## cubic GaSb, sheared by +1.2% between the [001] and [110] axes
PET-MAD-S 1.6 (machine-learned potential) results
lowest zone-center optical phonon frequency (negative if imaginary): 220.6 cm⁻¹

## CuO in P42/mmc, -0.8% uniaxial strain along [100]
DFT (PBEsol) results
lowest zone-center optical phonon frequency (negative if imaginary): 174.7 cm⁻¹

## Li2AgBiBr6 in R3
PET-MAD-S 1.6+D3(BJ) (machine-learned potential) results
lowest zone-center optical phonon frequency (negative if imaginary): 41.75 cm⁻¹

## CaIn2SnO6 in R3, pressure: 9 GPa
hybrid DFT (HSE06) results
lowest zone-center optical phonon frequency (negative if imaginary): 143.0 cm⁻¹

## Na5NCl2 in R-3m
DFT (PBEsol) results
lowest zone-center optical phonon frequency (negative if imaginary): 78.02 cm⁻¹

## Mg3P2 in P-3m1
DFT (LDA) results
lowest zone-center optical phonon frequency (negative if imaginary): 169.3 cm⁻¹

## Al2B6N5P3 in P3m1
DFT (PBEsol) results
lowest zone-center optical phonon frequency (negative if imaginary): 87.56 cm⁻¹

## CrAs2 in C2/m, +3% strain applied along the [001] axis
PET-OMat-S (machine-learned potential) results
lowest zone-center optical phonon frequency (negative if imaginary): 111.4 cm⁻¹

## Ti6Ga2C in P4/mmm, uniaxially strained by +2% along [001], zero transverse strain
DFT (r2SCAN) results
lowest zone-center optical phonon frequency (negative if imaginary): 134.7 cm⁻¹

## SrIn5 in P6/mmm, +3.38% shear strain between [11-20] and [0001]
DFT (r2SCAN) results
lowest zone-center optical phonon frequency (negative if imaginary): 39.40 cm⁻¹

## alpha-As2Te3 in C2/m, -3% uniaxial strain along [001]
r2SCAN+D3(BJ) results
lowest zone-center optical phonon frequency (negative if imaginary): 42.21 cm⁻¹

## MgLa2TiO6 in C2/m
DFT (r2SCAN) results
lowest zone-center optical phonon frequency (negative if imaginary): 83.73 cm⁻¹
relative permittivity ε_r (electronic contribution, averaged over directions): 4.851
directionally averaged long-wavelength refractive index: 2.202

## MgHg3RhNi in C2/m, pressure: 4 GPa
hybrid DFT (HSE06) results
lowest zone-center optical phonon frequency (negative if imaginary): 19.56 cm⁻¹

## chalcopyrite ZnGeN2
DFT (PBEsol) results
lowest zone-center optical phonon frequency (negative if imaginary): 165.3 cm⁻¹

## Na2MnI5Br in I4mm
DFT (PBEsol) results
lowest zone-center optical phonon frequency (negative if imaginary): -38.68 cm⁻¹

## WRh2Cu in Pmmm
hybrid DFT (HSE06) results
lowest zone-center optical phonon frequency (negative if imaginary): 109.5 cm⁻¹

## Cu2Ag3 in C2/m
DFT (r2SCAN) results
lowest zone-center optical phonon frequency (negative if imaginary): 89.57 cm⁻¹

## CsRbLa2O4 in P-6m2, (0001) biaxial strain, ε_∥ = +3%, ε_⊥ = 0
DFT (PBEsol) results
lowest zone-center optical phonon frequency (negative if imaginary): 30.12 cm⁻¹
relative permittivity ε_r (electronic contribution, averaged over directions): 4.021
directionally averaged long-wavelength refractive index: 2.005
Δn (n_e − n_o): -0.136

## ordered Si0.25Ge0.75 in Cmcm
DFT (PBEsol) results
lowest zone-center optical phonon frequency (negative if imaginary): 59.24 cm⁻¹
average κ_L at 300 K: 45.81 W m⁻¹ K⁻¹
average lattice thermal conductivity of the isotopically pure crystal at 300 K: 52.20 W m⁻¹ K⁻¹

## ScCo4Au in F-43m
DFT (r2SCAN) results
lowest zone-center optical phonon frequency (negative if imaginary): 104.2 cm⁻¹

## CsLi2AsBr6 in R-3
r2SCAN+D3(BJ) results
lowest zone-center optical phonon frequency (negative if imaginary): 34.13 cm⁻¹
relative permittivity ε_r (electronic contribution, averaged over directions): 3.330
directionally averaged long-wavelength refractive index: 1.825
Δn (n_e − n_o): -0.215

## Ag6Si in C2/m
DFT (r2SCAN) results
lowest zone-center optical phonon frequency (negative if imaginary): 67.33 cm⁻¹

## K3Ta2PO9 in P-3m1
r2SCAN+D3(BJ)-ATM results
lowest zone-center optical phonon frequency (negative if imaginary): 158.6 cm⁻¹
relative permittivity ε_r (electronic contribution, averaged over directions): 4.671
directionally averaged long-wavelength refractive index: 2.161
Δn (n_e − n_o): -0.002

## NaAgGa2Te4 in I-4, (001) biaxial strain, ε = -0.75%
DFT (PBEsol) results
lowest zone-center optical phonon frequency (negative if imaginary): 19.93 cm⁻¹

## spinel ZnGa2O4, +3% strain applied along the [110] axis
GFN1-xTB (tight binding) results
lowest zone-center optical phonon frequency (negative if imaginary): 47.93 cm⁻¹

## A15 Nb3Sn in Pm-3n, +1% strain applied along the [111] axis
DFT (PBEsol) results
lowest zone-center optical phonon frequency (negative if imaginary): 77.30 cm⁻¹

## ZrSe2Br2 in C2/m, (001) biaxial strain, ε = -1.2%
MACE-MPA-0+D3(BJ) (machine-learned potential) results
lowest zone-center optical phonon frequency (negative if imaginary): 57.34 cm⁻¹

## ordered MgBr0.5I1.5 in Pm, +3% strain applied along the [010] axis
DFT (LDA) results
lowest zone-center optical phonon frequency (negative if imaginary): 64.62 cm⁻¹

## TaNb2Au6Al3 in Cmmm
DFT (r2SCAN) results
lowest zone-center optical phonon frequency (negative if imaginary): 61.78 cm⁻¹

## Na2LiInBr2Cl4 in P1, +1.6% strain applied along the [100] axis
DFT (r2SCAN) results
lowest zone-center optical phonon frequency (negative if imaginary): 50.63 cm⁻¹
relative permittivity ε_r (electronic contribution, averaged over directions): 2.719
directionally averaged long-wavelength refractive index: 1.649

## CdLa3O in Pm-3m, +2% uniaxial strain along [110]
DFT (PBEsol) results
lowest zone-center optical phonon frequency (negative if imaginary): 66.14 cm⁻¹

## Al3Pt in Pm-3m
MACE-MPA-0 (machine-learned potential) results
lowest zone-center optical phonon frequency (negative if imaginary): 84.19 cm⁻¹